First-principles data

* TiN (Fm-3m, no. 225), helium diffusing interstitially, at 1 bar He, assuming a dilute solution and no compound formation: r2SCAN + harmonic transition-state theory (remark: not checked against measurements) log10 of the permeability in atoms/(m s) (100 °C) -63.8, log10 of the permeability in atoms/(m s) (400 °C) -28.1, log10 of the permeability in atoms/(m s) (800 °C) -11.6
* RhCl(CO) adsorbed on the Al/Rh-terminated RhAl(110) surface: r2SCAN+rVV10//rev-vdW-DF2 (remark: the same calculation in rev-vdW-DF2 missed its lab check) formation energy (against Rh(s), CH4(g), H2O(g), HCl(g) and H2(g)) 0.22 eV
* Al-doped Si₃Ge (P-4m2, 2.08% of Si sites substituted, 7.5×10²⁰ cm⁻³), ordered alloy, periodic array of neutral dopants, site beside 2 Si and 2 Ge, at the undoped r2SCAN lattice, site symmetry mm2, no spin-orbit coupling: LAK on r2SCAN geometries (remark: not checked against measurements; another form is close in energy, and other methods may prefer it) band velocity relative to the undoped band's (corrected for the array's band folding, at the Fermi surface) 0.97, spectral weight kept by the unfolded band (at the Fermi surface) 89 %, share of the band on Al (at the Fermi surface) 3.5 %, share of the band on the replaced atom before doping (at the Fermi surface) 1.4 %
* adsorbed AlH₂Cl on Mo(110): detailed balance with unit sticking on RPBE//rev-vdW-DF2 (remark: the same calculation in rev-vdW-DF2 missed its lab check on binding energies; some starts fell apart, so it may be short-lived) log10 of the desorption rate constant in s⁻¹ (200 °C) -10.2, log10 of the desorption rate constant in s⁻¹ (300 °C) -5.6, log10 of the desorption rate constant in s⁻¹ (400 °C) -2.3
* [CoCl₆]³⁻ trianion in the aqueous phase, octahedral structure, 2S + 1 = 1: ωB97M-V/SMD//B3LYP-D4 with no outer waters (remark: a closed shell was kept, though an open one is lower) HOMO energy -8.405 eV, LUMO energy (may be a diffuse state) -0.007 eV, continuum solvation energy -1515.5 kJ/mol, dipole moment (about the center of mass) 0.02 D
* the reactant complex of the gas-phase abstraction Ga(CH3)3 + OH → Ga(CH2)(CH3)2 + H2O, doublet: ωB97X-D3(BJ) entropy at 298 K and 1 bar relative to the separated reactants -112.6 J/(mol K), Ga-O distance (additional bond between the two reactants) 1.82 Å, Ga-O Mayer bond order (additional bond between the two reactants) 1.07, total Hirshfeld charge on the first reactant's atoms 0.28 e, net spin population on the first reactant's atoms 0.96
* reaction of H₃O⁺(aq) with the SiBN model cluster Si(NH₂)₃-NHBH₂ that hydrolyzes the Si–N bond, 3 additional explicit water molecules, 1 M etchant, associative pathway, not the lowest path found: LC-ωPBE-D3(BJ)/SMD//B3LYP-D4 (remark: this method missed its lab check; ωB97M-V's Si-N barriers are far below those from measured etch rates) Gibbs energy barrier at 25 °C (largest rise from the reactants or any minimum reached first) 129.9 kJ/mol
* Si (Fd-3m), ordered alloy with As on 1 of 8 Si sites, neutral Si7As cell of symmetry P-43m, in shear on (111) along [11-2], other stresses relaxed: DFT-PBEsol true shear stress (at 21% shear strain) 3.23 GPa, true shear stress (at 24.5% shear strain) 3.83 GPa, true shear stress (at 28% shear strain) 4.54 GPa, true shear stress (at 31.5% shear strain) 5.10 GPa, true shear stress (at 33.9% shear strain) 5.20 GPa, true shear stress (at 35% shear strain) 5.17 GPa